DFT results

With HSE06 on r2SCAN+rVV10 geometries, we obtain for a 4-layer stack of BN in Ab Bc Cb Ac stacking (sites lettered from the bottom, anions in capitals) (remark: not checked against measurements) a wavefunction weight on layer 1 from the bottom at the conduction band edge E_c of 10 %, a wavefunction weight on layer 2 from the bottom at the conduction band edge E_c of 40 %, a wavefunction weight on layer 3 from the bottom at the conduction band edge E_c of 40 % and a wavefunction weight on layer 4 from the bottom at the conduction band edge E_c of 10 %. Calculations on a 4-layer stack of InSe in AbbA CaaC AccA CaaC stacking (sites labeled bottom to top, uppercase for anions and lowercase for cations) with HSE06 on r2SCAN+rVV10 geometries (remark: not checked against measurements) yield a wavefunction weight on layer 1 from the bottom at the conduction band edge E_c of 20 %, a wavefunction weight on layer 2 from the bottom at the conduction band edge E_c of 31 %, a wavefunction weight on layer 3 from the bottom at the conduction band edge E_c of 30 % and a wavefunction weight on layer 4 from the bottom at the conduction band edge E_c of 19 %. Calculations on multilayer MoSe2 (N = 4, layer sequence AbA CaC AcA CaC) (sites labeled bottom to top, uppercase for anions and lowercase for cations) with HSE06 on r2SCAN+rVV10 geometries (remark: not checked against measurements) yield a wavefunction weight on layer 1 from the bottom at the conduction band edge E_c of 8 %, a wavefunction weight on layer 2 from the bottom at the conduction band edge E_c of 34 %, a wavefunction weight on layer 3 from the bottom at the conduction band edge E_c of 41 % and a wavefunction weight on layer 4 from the bottom at the conduction band edge E_c of 17 %. With rev-vdW-DF2 with spin-orbit coupling, we obtain for a 4-layer stack of MoS2 in AbA BcB CbC BaB stacking (sites lettered from the bottom, anions in capitals) (remark: not checked against measurements) a wavefunction weight on layer 1 from the bottom at the conduction band edge E_c of 28 %, a wavefunction weight on layer 2 from the bottom at the conduction band edge E_c of 41 %, a wavefunction weight on layer 3 from the bottom at the conduction band edge E_c of 26 % and a wavefunction weight on layer 4 from the bottom at the conduction band edge E_c of 6 %. With HSE06 on r2SCAN+rVV10 geometries, we obtain for a 4-layer stack of WSi2N4 in AbBcBbA BcCaCcB CaAbAaC AbBcBbA stacking (sites lettered from the bottom, anions in capitals) (remark: not checked against measurements) a wavefunction weight on layer 1 from the bottom at the conduction band edge E_c of 0.00 %, a wavefunction weight on layer 2 from the bottom at the conduction band edge E_c of 0.00 %, a wavefunction weight on layer 3 from the bottom at the conduction band edge E_c of 0.00 % and a wavefunction weight on layer 4 from the bottom at the conduction band edge E_c of 100 %. With HSE06 on r2SCAN+rVV10 geometries, we obtain for a 4-layer stack of H-MoTe2 in AbA BcB CaC BcB stacking (sites lettered from the bottom, anions in capitals) (remark: not checked against measurements) a wavefunction weight on layer 1 from the bottom at the conduction band edge E_c of 27 %, a wavefunction weight on layer 2 from the bottom at the conduction band edge E_c of 40 %, a wavefunction weight on layer 3 from the bottom at the conduction band edge E_c of 23 % and a wavefunction weight on layer 4 from the bottom at the conduction band edge E_c of 10 %. With rev-vdW-DF2 with spin-orbit coupling, we obtain for a 4-layer stack of WSe2 in AbA BcB CbC BaB stacking (sites lettered from the bottom, anions in capitals) (remark: not checked against measurements) a wavefunction weight on layer 1 from the bottom at the conduction band edge E_c of 37 %, a wavefunction weight on layer 2 from the bottom at the conduction band edge E_c of 46 %, a wavefunction weight on layer 3 from the bottom at the conduction band edge E_c of 15 % and a wavefunction weight on layer 4 from the bottom at the conduction band edge E_c of 2 %. With rev-vdW-DF2 with spin-orbit coupling, we obtain for AbA-BcB-CaC-BcB stacked 4L WS2 (sites labeled bottom to top, uppercase for anions and lowercase for cations) (remark: not checked against measurements) a wavefunction weight on layer 1 from the bottom at the conduction band edge E_c of 32 %, a wavefunction weight on layer 2 from the bottom at the conduction band edge E_c of 38 %, a wavefunction weight on layer 3 from the bottom at the conduction band edge E_c of 20 % and a wavefunction weight on layer 4 from the bottom at the conduction band edge E_c of 10 %. Calculations on a 4-layer stack of MoSi2N4 in AbBcBbA BcCaCcB CaAbAaC AbBcBbA stacking (sites labeled bottom to top, uppercase for anions and lowercase for cations) with rev-vdW-DF2 with spin-orbit coupling (remark: not checked against measurements) yield a wavefunction weight on layer 1 from the bottom at the conduction band edge E_c of 0.00 %, a wavefunction weight on layer 2 from the bottom at the conduction band edge E_c of 0.00 %, a wavefunction weight on layer 3 from the bottom at the conduction band edge E_c of 0.00 % and a wavefunction weight on layer 4 from the bottom at the conduction band edge E_c of 100 %.